Computed values

Q: What does HSE06 on r2SCAN geometries give for C-site Cl at an a-type TED in hexagonal SiC (carborundum) (P6_3mc) (4H polytype, Burgers vector 1/3⟨11-20⟩, line along [0001], glide plane (1-100), lowest core structure found, one defect per 10.1 Å of line) (remark: not checked against measurements)?
A: The bulk defect level (0/-1) above Ev is 2.80 eV.

Task: estimate the DFT (r2SCAN) result for Cd on Si's site at the perfect screw dislocation in Si (Fd-3m) (Burgers vector 1/2⟨110⟩, line along ⟨110⟩, core structure: glide set, reconstructed with a double period, one defect per 15.4 Å of line) (remark: not checked against measurements).
Answer: bulk defect level (+1/0) above Ev 0.07 eV, bulk defect level (0/-1) above Ev 0.30 eV and bulk defect level (-1/-2) above Ev 0.63 eV